Calculated properties

Calculations on BaNbO6ScSr in Cm with RS-DDH yield a calculated band gap of 4.87 eV.
Calculations on ordered Mg0.5Cd0.5Se in I-42d with LDA yield a volume of 26.2 Å³/atom.
With r2SCAN+SOC, we obtain for SnGe2C in R3m (+2% biaxial strain in the (0001) plane) a density of states within about 0.2 eV of the Fermi level of 0.048 states/eV per atom.
Calculations on CdMgSe5Zn3 in R3m (on the lattice of MgCdZn3S5) with r2SCAN yield a mean electronic relative permittivity of 5.900, a long-wavelength refractive index (mean over directions) of 2.429 and a birefringence (extraordinary less ordinary index) of -0.010.
With PBEsol, we obtain for Sc3Pd in Immm a density of states within about 0.4 eV of the Fermi level of 1.048 states/eV per atom and a highest zone-centre vibration of the computed cell of 241.4 cm⁻¹.
With r2SCAN, we obtain for GdVO4 in I41/amd a largest spin moment on one atom of 6.934 μB.
Calculations on Hf2N4VZr in P4mm (on the lattice of Hf2ZrTiN4) with PBEsol yield a density of states within about 0.2 eV of the Fermi level of 0.498 states/eV per atom, a spin polarisation near the Fermi level of 26.85 % and a largest spin moment on one atom of 0.998 μB.
Calculations on Hf2RhRu in Fm-3m with PET-OMAD-S (machine-learned potential) yield a volume of 16.7 Å³/atom.
With PBEsol+D3, we obtain for Bi2CaS4 in R-3m a volume of 24.2 Å³/atom.
With PBEsol+D3(BJ), we obtain for RbSnAs in R3m a hole mass (harmonic mean over directions) of 0.211 m_e.
With r2SCAN, we obtain for AlN in R3m (+0.8% uniaxial strain along [0001]) a mean transverse strain of -0.121 %.
With rVV10, we obtain for InSe in C2/m (-0.75% biaxial strain in the (100) plane) (remark: doubtful: it relaxed to a cell whose proportions differ from the given one's by over 8%) a volume of 27.6 Å³/atom.
Calculations on AgBr3 in R-3m with HSE06 yield a lattice constant a of 4.367 Å, a lattice constant c of 23.81 Å, a density of 4.404 g/cm³ and a mean distance to the nearest neighbour of 2.629 Å.
With PET-MAD-S 1.6 (machine-learned potential), we obtain for CaClNSr in P-6m2 an elastic Debye temperature of 379.2 K.
With HSE06, we obtain for I6In2LaRb in R3 a calculated smallest direct gap of 3.188 eV.
With r2SCAN, we obtain for CuPdS2 in Pmna (on the lattice of PtCuS2) a density of states within about 0.2 eV of the Fermi level of 0.280 states/eV per atom.
Calculations on PtV4 in R-3m with PBEsol+DMFT yield a largest lasting moment of a d shell in the paramagnet of 0.289 μB, a largest instantaneous moment of a d shell of 1.911 μB and a mass enhancement of the quasiparticles of 1.303.
Calculations on ordered In0.75Ga0.25Sb in R3m with r2SCAN yield a formation energy of -0.22 eV/atom.
Calculations on NiPt2Au9 in C2/m (+3% biaxial strain in the (001) plane, other dimensions held) with EAM (force field) yield an energy relative to the unstrained cell of 30.51 meV/atom and a mean in-plane stress, positive in tension of 9.124 GPa.
With r2SCAN, we obtain for ordered GaP0.8As0.2 in I-4m2 a formation energy of -0.50 eV/atom.
Calculations on Al2La3 in Immm (on the lattice of La3In2) with HSE06 yield a calculated band gap of 0.00 eV.
Calculations on Li3Ru in P63/mmc (on the lattice of Mg3Ru) with r2SCAN yield a density of states within about 0.2 eV of the Fermi level of 0.841 states/eV per atom, a spin polarisation near the Fermi level of -63.17 % and a largest spin moment on one atom of 1.790 μB.
With PBEsol, we obtain for Ac2O3 in P-3m1 (remark: without LO-TO splitting) a highest zone-center phonon frequency of 417 cm-1.
Calculations on β-Sn in I41/amd (+2% biaxial strain in the (110) plane) with PBEsol+D3(BJ) yield a density of states within about 0.2 eV of the Fermi level of 0.460 states/eV per atom, a mean Fermi velocity of 12.82 10⁵ m/s, a Drude plasma energy (mean over directions) of 9.131 eV, a resistivity times mean free path, ρλ (mean over directions) of 8.374 10⁻¹⁶ Ω m², an energy relative to the unstrained cell of 7.049 meV/atom and a mean in-plane stress, positive in tension of 2.186 GPa.